hydroxylated monoclinic HfO2(001), with 7.6 bridging OH per nm², surface Hf atom (bonded to 6 O, and to F of the adsorbate; 1.1 Å below the adsorbate-free surface's top heavy atom) beside reacted hexafluorobutadiene (turned into C4HF6 (with H from the slab, on Hf and O)), coverage 0.95 per nm² | PBEsol ΔSCF on r2SCAN+rVV10 geometries (remark: its lab check passed, but had no case like this; other products may be lower; less sure for a transition metal in a compound) | ΔE_B(Hf 4f7/2) relative to the substrate line -0.17 eV